[r2SCAN with HSE06 band edges] Pt3Zn on 4H-SiC(0001) (remark: this method failed its lab check): φBn = 1.85 eV, φBp = 1.29 eV
[r2SCAN+rVV10 with HSE06 band edges] Cmcm TaB(010) on C2/m As2Te3(100) (remark: this method failed a lab check: a barrier's change between two metals on one substrate): φBn = 0.24 eV, φBp = 0.42 eV
[r2SCAN+rVV10 with HSE06 band edges] cubic Cs2SnCl6(100) contacted by cubic ZrRu(100) (remark: this method failed a lab check: a barrier's change between two metals on one substrate): φBn = 0.92 eV, φBp = 3.00 eV
[r2SCAN with hybrid band edges] amorphous Si0.6Zr0.4O1.71N0.19 on 4H-SiC (remark: a learned potential made the glass; this method failed a lab check: barrier for electrons): conduction band offset ΔEc (positive if lower in the semiconductor) = 1.447 eV
[r2SCAN+rVV10 with HSE06 band edges] cubic TiCoSb(100) contacted by β-Mo2N(001) (remark: this method failed a lab check: a barrier's change between two metals on one substrate): φBn = 0.53 eV, φBp = 0.87 eV
[r2SCAN with HSE06 band edges] interface between Ti3Pt and N-terminated diamond(100) (remark: this method failed its lab check): φBn = 3.22 eV, φBp = 2.08 eV
[r2SCAN with HSE06 band edges] interface between Ti and GaN(000-1) (remark: this method failed its lab check): φBn = 0.43 eV, φBp = 2.72 eV [lab value: Ti on GaN: Schottky barrier for electrons 0.6 eV (n-type, chemically cleaned, air-exposed, SXPS), Schottky barrier for holes 2.3 eV (chemically cleaned, air-exposed surface, SXPS)]
[r2SCAN with HSE06 band edges] interface between CrPt3 and GaN(0001) (remark: this method failed its lab check): φBn = 1.43 eV, φBp = 1.72 eV
[r2SCAN+rVV10 with HSE06 band edges] mullite-type Bi2Al4O9(001) contacted by CsCl-type SmRh(100) (remark: this method failed a lab check: a barrier's change between two metals on one substrate; 4f levels left out): φBn = 0.72 eV, φBp = 3.14 eV
[r2SCAN with HSE06 band edges] Pt7Cu on GaAs(110) (remark: this method failed its lab check): φBn = 0.66 eV, φBp = 0.56 eV
[r2SCAN+rVV10 with HSE06 band edges] tetragonal BaTe3(100) contacted by tetragonal NbP(001) (remark: this method failed a lab check: a barrier's change between two metals on one substrate): φBn = 1.02 eV, φBp = 0.36 eV
[r2SCAN+rVV10 with HSE06 band edges] fluorite-structured SrF2(111)/CuPd(110) interface: φBn = 3.84 eV